DFT results

wolframite InTaO4 [P2/c], Re substituting for Ta, 1 in 4 | PBEsol | substitution energy: 5.7 eV
In<sub>2</sub>GaAl<sub>3</sub>Sb<sub>6</sub> [P1, #1], Ge<sub>Al</sub> defect (site 1 of 2), substitution level 1/9 | SevenNet-l3i5+D3(BJ) (machine-learned potential) | substitution energy: 0.8 eV
stibioclaudetite (SbAsO<sub>3</sub>), Pb<sub>Sb</sub> defect, substitution level 1/8 | r²SCAN+D3(BJ) | substitution energy: 1.4 eV
Ti4Ni3 [R-3], W substituting for Ti (site 1 of 3), 1 in 16 | r2SCAN | substitution energy: -0.4 eV